formula & space group & case & method & remark & result \\
\hline
densified amorphous SiO2 & - & one Xe atom, at one cell's bottleneck, in a ring of 8 Si and 8 O atoms, centred 1.76 Å from the nearest atom of the undisturbed glass, closest contact Xe to O 2.69 Å, at the transition state & r2SCAN+rVV10 & the glass is a bond-switching model & largest harmonic wavenumber of the guest species with the host immobilized 170 cm-1; guest harm. vib. freq. (2nd highest, glass fixed) 120 cm-1 \\
diamond cubic Si & Fd-3m & Tl on Si's site, charge 0, spin 1/2, about C3v symmetry, nucleus: Si with 3 Si at 2.32 to 2.35 Å and 1 Tl at 2.53 Å, 4.14 Å from the atom with the most spin, mean of 3 alike & HSE & probably depends on the cell's size; the isotropic part lacks core polarization & isotropic hyperfine constant a(²⁹Si) 2.83 MHz; anisotropic ²⁹Si hyperfine constant b (A∥ = a + 2b) -3.61 MHz \\
InGaZnO4 & P2/m & N on O's site, with its cations ordered, in its lowest form at each charge & r²SCAN & not checked against measurements & defect relaxation volume for q = 0 1.9 Å3 \\
RuH(PF$_3$)$_2$(a) → Ru(PF$_3$)$_2$(a) + H(a) on the Ru(0001) facet & - & - & harmonic transition-state theory on r2SCAN+rVV10//rev-vdW-DF2 & the same calculation in rev-vdW-DF2 missed its lab check on barriers & log10 k$_b$ (s⁻¹ per site, unit coverages) at 300 °C 9.0 \\
β-silicon nitride & - & ($\mathrm{V_{N}}$–$\mathrm{B_{Si}}$) defect complex, charge -1, spin 1/2, on the N site with 3 Si at a mean 1.73 Å, about Cs symmetry, nucleus: N with 3 Si at 1.73 to 1.74 Å, 4.3 Å from the atom with the most spin, mean of 2 alike & HSE & this charge is never the stable one & a$_{iso}$(¹⁴N) 4.11 MHz; ¹⁴N dipolar HFCC A$_{dip}$ (A∥ = A$_{iso}$ + 2A_dip) 0.18 MHz; ¹⁴N quadrupole coupling constant e²qQ/h -2.34 MHz; η 0.14; site spin magnetisation (Voronoi-cell integration) 0.006 electrons; atomic s spin population ρ$_s$ (PAW sphere) 0.001 electrons \\
unsupported 8-cation-layer HfO$_2$ (100) slab cleaved from the tetragonal P42/nmc phase & - & reference cell for hkl: 3.6 × 3.6 × 5.2 Å, O → NH substitutions per face: 1 per 37 Å² & PBEsol on r2SCAN+rVV10 geometries & not checked against measurements; the film left that phase as it relaxed, and what it became depends on the search & area-normalized excess energy ΔE/2A (average of both faces, relative to the crystal and free NH$_3$ and H$_2$O at 0 K) 1.710 J/m²; relative energy ΔE with the bulk m-phase (P21/c) and isolated NH$_3$ and H$_2$O at 0 K as reference states 625.5 meV per cation \\
proton forming a bond with one N atom in the 180° (21-30) domain wall of wurtzite-structured GaN & - & stepped IDB* (a kink each 2½ cells), propagating through movement of those kinks, net defect charge +1, one defect in each 87 Å² of wall & r2SCAN+rVV10 & not checked against measurements; uncorrected for its images' field, which can attract the wall & binding energy between defect and domain wall, E$_b$ > 0 for attraction 0.590 eV; absolute difference in defect energy between the two domains 0.000 eV \\
dissociative attachment process e + CCl$_3$O → Cl + COCl$_2$⁻ in the gas phase & - & parent molecule: trichloromethoxy radical & PBE0-D3(BJ)//ωB97X-D3(BJ) & not checked against measurements & thermodynamic threshold energy at 0 K -1.72 eV \\
F⁻ formation from gaseous SiF$_3$Cl by electron-induced ion-pair dissociation, leaving SiF$_2$Cl⁺ & - & - & PBE0-D3(BJ)//ωB97X-D3(BJ) & not checked against measurements & thermodynamic threshold energy at 0 K 12.07 eV \\
amorphous Al2O3 with 7.2 OH per nm² & - & reaction Mo(C6H6)2 → Mo(C6H6)* + C6H6 at a full inhibitor layer of acetic acid (bound by AcOH + OH* → C2H3O2* + H2O; 5.4 per nm²), less one molecule per cell,, 1.11 nm² cell & rev-vdW-DF2//r2SCAN+rVV10 & not checked against measurements; a lower path may exist; an unconfirmed saddle; one patch of a glass that a learned potential made; the reference layer relaxed to a lower form; the slab has a lower form & activation barrier from the adsorbed state 1.76 eV \\
clean Mo(110) & - & surface Mo atom (bonded to 10 Mo, and to N of the adsorbate; 0.2 Å above the adsorbate-free surface's top heavy atom; one of 3 alike) beside intact adsorbed HfCp(NMe2)3, areal coverage of 0.89 per square nanometer & PBEsol ΔSCF on r2SCAN+rVV10 geometries & its lab check passed, but had no case like this & E$_B$(Mo 3d5/2) (E$_F$ = 0, calibrated to one experimental line) 227.84 eV; Mo 3d5/2 CLS relative to the substrate component -0.05 eV \\
AgCa & Cmcm & relaxed using the r2SCAN functional, a the shortest axis and b the longest & r²SCAN & - & G/A (ballistic) across (001) 0.639 ×10¹⁵ S/m²; G/A (ballistic) across (100) 0.429 ×10¹⁵ S/m²; G/A (ballistic) across (010) 0.491 ×10¹⁵ S/m²; G/A (ballistic) across (110) 0.451 ×10¹⁵ S/m²; G/A (ballistic) across (101) 0.584 ×10¹⁵ S/m²; G/A (ballistic) across (011) 0.631 ×10¹⁵ S/m² \\
a-In–Ga–Zn–O with cation ratio In:Ga:Zn = 1:1:2 & - & O atom (bonded to 1 Ga and 2 Zn; 3.03 Å from the defect) at an O vacancy holding one H (charge +1; as H on metal; the missing O was bonded to 1 In, 1 Ga and 1 Zn; nearest metals Ga at 1.6 Å, In at 2.1 Å, Zn at 2.4 Å, Zn at 3.2 Å and Zn at 3.3 Å) & r²SCAN & not checked against measurements; a learned potential made the glass; without the cell's charged background, about 0.2 eV higher per unit of positive charge; with the core hole its sign may differ & initial-state contribution to the O 1s binding energy shift from the average over O atoms in the defect-free film -0.16 eV; initial-state O 1s core-level binding energy shift relative to the same atom in the defect-free structure 0.12 eV \\
amorphous Ga$_2$O$_3$ & - & Ga atom (neighbours O at 1.86, 1.88 and 1.89 Å; nearest metal Ga at 2.92 Å; 1.85 Å from the defect) with the most spin in its sphere at an O vacancy (charge +1; the missing O was bonded to 3 Ga; nearest metals Ga at 1.8 Å, Ga at 1.8 Å, Ga at 1.9 Å, Ga at 3.4 Å and Ga at 3.5 Å) & r²SCAN & a learned potential made the glass; this form is never the stable one in HSE06 & s contribution to the local spin moment in the PAW sphere 0.129 electrons; p-electron spin moment of the atom within its PAW sphere 0.118 electrons; spin-up minus spin-down d occupation in the atom's PAW sphere 0.006 electrons \\
clean Cu(111) & - & C atom (bonded to 2 H, C and Al; one of 2 alike) of intact adsorbed AlEt3, areal coverage of 1.14 per square nanometer & r2SCAN ΔSCF on r2SCAN+rVV10 geometries & its lab check passed, but had no case like this & E$_B$(C 1s) (E$_F$ = 0, calibrated to one experimental line) 283.02 eV \\
aqueous-phase deprotonation step [Ge(OH)$_2$(H$_2$O)] → [Ge(OH)$_3$]⁻ + H⁺ & - & - & ωB97M-V/SMD//B3LYP-D4 with no outer waters and a literature proton hydration energy & this method missed its lab check; the method's mean absolute error on like measurements is 4.1 log units & pKa (25 °C) 5.2; ΔG° of reaction at 25 °C 29.9 kJ/mol \\
SiF$_2$-Si + HO$_2$⁻ reaction (aqueous Si-Si oxidation, Si(100) modeled as an edge of the H-terminated Si10 cage) & - & 3 additional explicit water molecules, 1 M etchant, stepwise oxidation & ωB97M-V/C-PCM//B3LYP-D4 & this method missed its lab check; no saddle was found, so a constrained structure stands in for it & free energy of the Si–O bond-forming transition state TS1 relative to the isolated reactants at 25 °C 28.0 kJ/mol \\
CO adsorbate on a bare m-ZrO$_2$(-111) slab & - & associative (non-dissociative) adsorption at 0.75 nm⁻² & r2SCAN+rVV10 & - & deformation energy of the substrate 0.04 eV; deformation energy of the adsorbate 0.00 eV; interaction energy of adsorbate and substrate frozen in their adsorbed geometries -0.60 eV; dispersion component of the adsorption energy from the nonlocal correlation functional -0.13 eV; change in zero-point vibrational energy on adsorption 0.05 eV; highest harmonic wavenumber of the adsorbate 2225 cm-1 \\
wurtzite AlN co-doped with Ca (8.33% of cation sites) and Zr (8.33% of cation sites) & - & (0001) thin film under +2% biaxial strain, one quasirandom Al$_{40}$Ca$_4$Zr$_4$N$_{48}$ supercell & DFT-LDA & not checked against measurements & piezoelectrically stiffened longitudinal sound velocity along the c axis 8.95 km/s \\